{"formula": "interfacial H at coincident Cu(111)/W(110)", "case": "most stable site, one solute atom per 1.11 nm², matched at 10:8 surface cells, rotated by 5.3°, W strained by -0.3% and -2.3%", "xc": "r²SCAN", "remark": "an idealized interface, with no sites tried inside the W", "smallest H-Cu spacing around the H solute [angstrom]": 1.87, "smallest H-W spacing around the H solute [angstrom]": 1.92, "Bader charge of solute H [e]": -0.43, "Voronoi volume of the H solute [Å3]": 7.6}